First-principles data

[DFT-PBEsol] tetragonal Cs2AuMnBr6 in I4/mmm, no. 139: mean electron mass = 0.20 m_e
[hybrid DFT (HSE06)] lanarkite (Pb2SO5): mean electron mass = 0.58 m_e
[r2SCAN+D3(BJ)] monoclinic LiH3S2 in C2/m, no. 12: mean electron mass = 0.55 m_e
[r2SCAN+D3(BJ)-ATM] KAuS3 in C2/c: mean electron mass = 0.84 m_e
[vdW-DF3-opt2] RbLiBr2 in Immm: mean electron mass = 0.37 m_e
[DFT-PBEsol] La8Te11S in C2: mean electron mass = 0.43 m_e
[DFT (r2SCAN)] monoclinic Tl3AsSe2S in Cm, no. 8: mean electron mass = 0.37 m_e
[DFT-PBEsol] Cs2YbBr3Cl in Immm: mean electron mass = 0.35 m_e
[rVV10] CaSn2S5 in Pmmn, sheet, 3 layers: mean electron mass = 0.27 m_e
[HISS+SOC] rhombohedral As2Te3: mean electron mass = 0.08 m_e; vs lab value: As2Te3 (C2/m): electron mass = 0.36 m_e (300 K)
[r2SCAN+D3(BJ)] monoclinic TaNbSnO6 in C2, no. 5 (remark: doubtful): mean electron mass = 1.64 m_e
[r2SCAN+D3(BJ)] ZrPt4S5Se5 in Cm, sheet, 2 layers: mean electron mass = 0.75 m_e
[DFT (r2SCAN)] Nb2FeNiSn2 in I-42d: mean electron mass = 0.82 m_e
[DFT (LDA)] monoclinic Hf2S3Se in Pm, no. 6, sheet, 2 ML (remark: doubtful): mean electron mass = 0.39 m_e
[rev-vdW-DF2] orthorhombic BiSeCl in Pnma, no. 62: mean electron mass = 0.35 m_e
[PBEsol+D3(BJ)] rhombohedral BaPbF6 in R-3, no. 148: mean electron mass = 0.75 m_e
[DFT (r2SCAN)] K3CrH6 in Fm-3m: mean electron mass = 0.73 m_e
[HSEsol] monoclinic C3N2H4I in C2/m, no. 12: mean electron mass = 1.65 m_e
[DFT (LDA)] monoclinic Au2SiO3 in Cc, no. 9 (remark: doubtful: it relaxed to a cell whose proportions differ from the given one's by over 8%): mean electron mass = 1.01 m_e
[DFT (r2SCAN)] monoclinic Be2Ge2PSbAs2 in C2, no. 5: mean electron mass = 0.32 m_e
[DFT-PBEsol] monoclinic Mg3Be3NiO8 in C2/m, no. 12 (remark: doubtful): mean electron mass = 0.89 m_e
[DFT-PBEsol] orthorhombic Ga3AlSb4 in Amm2, no. 38 (remark: doubtful: the gap is so narrow that the bands may be inverted): mean electron mass = 0.02 m_e
[DFT-PBEsol] Sc3CuAg2Se6 in P-31m (remark: doubtful: the gap is so narrow that the bands may be inverted): mean electron mass = 0.35 m_e
[HSEsol] TiSnPtS6 in R3, sheet, 3 layers: mean electron mass = 0.95 m_e